DFT results

With DFT (r2SCAN), we obtain for Al2BN3 in Cmc21 an elastic shear modulus of 167 GPa and a Young modulus of 411 GPa.
With DFT (r2SCAN), we obtain for Y2Al25N27 in F222 an elastic shear modulus of 93 GPa and a Young modulus of 242 GPa.
With DFT (r2SCAN), we obtain for Ni8Cu3Ga4Sn2Ge2 in Pm an elastic shear modulus of 65 GPa and a Young modulus of 171 GPa.
With DFT (r2SCAN), we obtain for CaMg4O5 in I4/m an elastic shear modulus of 114 GPa and a Young modulus of 273 GPa.
With DFT (r2SCAN), we obtain for TiW2N3 in P-62c an elastic shear modulus of 242 GPa and a Young modulus of 598 GPa.
With DFT (r2SCAN), we obtain for Cu5AuGa2Al4O12 in P2/m an elastic shear modulus of 80 GPa and a Young modulus of 211 GPa.
With DFT (PBEsol), we obtain for Hf8Tl2Al2N5 in P-3m1 an elastic shear modulus of 91 GPa and a Young modulus of 228 GPa.
Calculations on Sc4Ru3Ga in Im-3m with DFT (r2SCAN) yield an elastic shear modulus of 62 GPa and a Young modulus of 161 GPa.
Calculations on NaLa12Sn2VO24 in P1 with DFT (r2SCAN) yield an elastic shear modulus of 39 GPa and a Young modulus of 105 GPa.
With r2SCAN+rVV10, we obtain for LiTl11Sr12Br24Cl12 in Cm an elastic shear modulus of 9 GPa and a Young modulus of 24 GPa.
Calculations on Sc4Ti9C11 in C2/m with DFT (r2SCAN) yield an elastic shear modulus of 132 GPa.
Calculations on NiIn8Te6 in Fm-3m with DFT (r2SCAN) yield an elastic shear modulus of 12 GPa and a Young modulus of 33 GPa.
With r2SCAN+rVV10, we obtain for CsZn4Al5Te12 in P1 an elastic shear modulus of 19 GPa and a Young modulus of 47 GPa.
Calculations on Cu3S2 in Ia-3 with DFT (r2SCAN) yield an elastic shear modulus of 26 GPa and a Young modulus of 71 GPa.
With DFT (r2SCAN), we obtain for NiPt2GaSb2 in P63/mmc an elastic shear modulus of 46 GPa and a Young modulus of 124 GPa.
With DFT (r2SCAN), we obtain for ThCo2P2 in P4/nmm an elastic shear modulus of 104 GPa and a Young modulus of 263 GPa.